Calculated properties

## CCCH$_{2}$CH$_{2}$C(O)O + O → CCCH$_{2}$CHC(O)O + OH reaction with all species adsorbed on Ir(100)
optB88-vdW//rev-vdW-DF2 results
remark: not checked against measurements
reaction energy E$_{rxn}$, non-interacting separate adsorbates: 0.08 eV

## H abstraction from adsorbed BH$_{2}$OC(CH$_{3}$)(CHC(CH$_{3}$)(O)), giving BHOC(CH$_{3}$)(CHC(CH$_{3}$)(O))* + H*, on Rh(100)
optB88-vdW//rev-vdW-DF2 results
remark: not checked against measurements; a lower, chelated state may have been missed; a bond is so stretched that an adsorbate may be little more than its pieces
reaction energy E$_{rxn}$, non-interacting separate adsorbates: -0.22 eV